{"compound": "Al₂PtRu", "space_group": "Fmm2, no. 42", "method": "HSE06", "remark": "doubtful: it includes the strain energy of another functional's geometry", "energy difference ΔE with respect to the P4/mmm arrangement having 67% dissimilar-atom pairs [meV/atom]": 33.11}